Calculated properties

We ran HSE on ScOBr (Pmmn) and found that its calculated direct band gap is 4.87 eV.

When hexagonal LiMnB₄ (No. 191) is calculated with r²SCAN (remark: the magnetic order is undecided), the net spin moment is 0.00 μB per atom.

We ran r²SCAN on tetragonal EuPaS₄ (No. 141) and found that its calculated band gap is 0.12 eV.

When monoclinic Li₂HgSe₂ (No. 12) is calculated with r²SCAN, the high-frequency dielectric constant is 5.78.